When a 4-atom Rh cluster on monolayer WS2 (lowest flat-lying form) is calculated with r²SCAN+rVV10, the minimum Rh–Rh distance within the cluster is 2.84 Å, the shortest adsorbate–S(surface) distance is 2.12 Å, the sum of the Bader charges of the cluster atoms is 0.56 e, the total Hirshfeld spin moment of the cluster is 3.0 μ_B and the adhesion energy of the cluster to the support, without cluster relaxation energy (positive = attractive) is 7.00 eV. When rhodium cluster containing 3 atoms, supported on platinum(111) (most stable flat-lying geometry) is calculated with r²SCAN+rVV10 (remark: includes a change of the slab's own moment; the program warned about an electronic state), the minimum Rh–Rh distance within the cluster is 2.57 Å, the shortest adsorbate–Pt(surface) distance is 2.58 Å, the sum of the Bader charges of the cluster atoms is 0.55 e, the total Hirshfeld spin moment of the cluster is 4.2 μ_B and the adhesion energy of the cluster to the support, without cluster relaxation energy (positive = attractive) is 8.84 eV. When a 3-atom Rh cluster on Ta(110) (lowest flat-lying form) is calculated with r²SCAN+rVV10, the minimum Rh–Rh distance within the cluster is 2.88 Å, the shortest adsorbate–Ta(surface) distance is 2.45 Å, the sum of the Bader charges of the cluster atoms is -2.58 e, the total Hirshfeld spin moment of the cluster is 0.0 μ_B and the adhesion energy of the cluster to the support, without cluster relaxation energy (positive = attractive) is 17.30 eV. We ran r²SCAN+rVV10 on the Rh_n cluster (n = 6) adsorbed on a 1T-phase SnS<sub>2</sub> monolayer (most stable flat-lying geometry) (remark: the flat form isn't level) and found that its minimum Rh–Rh distance within the cluster is 2.47 Å, its shortest adsorbate–S(surface) distance is 2.13 Å, its sum of the Bader charges of the cluster atoms is 0.77 e, its total Hirshfeld spin moment of the cluster is 1.6 μ_B and its adhesion energy of the cluster to the support, without cluster relaxation energy (positive = attractive) is 14.35 eV. When a 6-atom Rh cluster on Cu(100) (lowest flat-lying form) is calculated with r²SCAN+rVV10, the minimum Rh–Rh distance within the cluster is 2.46 Å, the shortest adsorbate–Cu(surface) distance is 2.51 Å, the sum of the Bader charges of the cluster atoms is -0.95 e, the total Hirshfeld spin moment of the cluster is 3.6 μ_B and the adhesion energy of the cluster to the support, without cluster relaxation energy (positive = attractive) is 15.02 eV. When a 4-atom Rh cluster on α-cristobalite SiO<sub>2</sub>(101) at 4.9 F nm⁻² (most stable flat-lying geometry) is calculated with r²SCAN+rVV10 (remark: the flat form isn't level), the minimum Rh–Rh distance within the cluster is 2.43 Å, the shortest adsorbate–F(surface) distance is 2.28 Å, the sum of the Bader charges of the cluster atoms is 0.41 e, the total Hirshfeld spin moment of the cluster is 5.8 μ_B and the adhesion energy of the cluster to the support, without cluster relaxation energy (positive = attractive) is 1.26 eV. When a 4-atom Rh cluster on bare wurtzite ZnO(10-10) (lowest flat-lying form) is calculated with r²SCAN+rVV10 (remark: the flat form isn't level), the minimum Rh–Rh distance within the cluster is 2.33 Å, the shortest adsorbate–O(surface) distance is 2.10 Å, the sum of the Bader charges of the cluster atoms is 0.30 e, the total Hirshfeld spin moment of the cluster is 3.9 μ_B and the adhesion energy of the cluster to the support, without cluster relaxation energy (positive = attractive) is 5.55 eV. When a 6-atom Rh cluster on bare monoclinic HfO2(-111) (lowest heaped or upright form) is calculated with r²SCAN+rVV10, the minimum Rh–Rh distance within the cluster is 2.45 Å, the shortest adsorbate–O(surface) distance is 2.07 Å, the sum of the Bader charges of the cluster atoms is 0.13 e, the total Hirshfeld spin moment of the cluster is 3.9 μ_B and the adhesion energy of the cluster to the support, without cluster relaxation energy (positive = attractive) is 7.76 eV. We ran r²SCAN+rVV10 on a cluster of 3 Rh atoms on the bare TiN(100) surface (most stable flat-lying geometry) and found that its minimum Rh–Rh distance within the cluster is 2.59 Å, its shortest adsorbate–N(surface) distance is 1.92 Å, its sum of the Bader charges of the cluster atoms is -1.07 e, its total Hirshfeld spin moment of the cluster is 0.0 μ_B and its adhesion energy of the cluster to the support, without cluster relaxation energy (positive = attractive) is 9.15 eV. We ran GGA-PBEsol on supported Rh_4 cluster on bare β-phase Mo<sub>2</sub>N(001) (lowest-energy 3D or upright configuration) and found that its minimum Rh–Rh distance within the cluster is 2.46 Å, its shortest adsorbate–N(surface) distance is 1.95 Å, its sum of the Bader charges of the cluster atoms is -1.26 e, its total Hirshfeld spin moment of the cluster is 0.0 μ_B and its adhesion energy of the cluster to the support, without cluster relaxation energy (positive = attractive) is 11.92 eV.